Computed values

- Mo (Im-3m), ordered alloy with Ru on 1 of 16 Mo sites, neutral Mo15Ru cell of symmetry Pm-3m: r2SCAN (remark: good to about 1 Å³) solute-induced change in volume ΔV per atom of ruthenium, referenced to the pure matrix -2.0 Å³